{"compound": "C14H15BrINO2", "space_group": "P-1", "method": "r2SCAN+rVV10", "nearest neighbours (C–I) [Å]": 2.10}
{"compound": "Ag2Ba2TeSeF2", "space_group": "P4mm, tetragonal", "method": "DFT (r2SCAN)", "nearest neighbours (Ba–F) [Å]": 2.65, "nearest neighbours (Ag–Se) [Å]": 2.80, "nearest neighbours (Ag–Te) [Å]": 2.88}